Simulation summary

- BaRh3Al2 (space group P6/mmm): r2SCAN meta-GGA cell volume per atom 18 Å3/atom
- Cd2SrWO6 (space group C2/m): r2SCAN meta-GGA cell volume per atom 14 Å3/atom
- BeMg4SSe4 (space group R3m): DFT (PBEsol) cell volume per atom 23 Å3/atom
- SrMgIn2Zn2 (space group P-3m1): DFT (PBEsol) cell volume per atom 23 Å3/atom
- SnSiO4 (space group Cmmm), +3% biaxial strain in the (010) plane: r2SCAN meta-GGA cell volume per atom 10 Å3/atom
- NbMo5 (space group P2/m): HSE12s cell volume per atom 16 Å3/atom
- PtO2 (space group P63mc), +1% biaxial strain in the (0001) plane: r2SCAN+D3(BJ) cell volume per atom 12 Å3/atom
- NiAlAs (space group F-43m): DFT (PBEsol) cell volume per atom 15 Å3/atom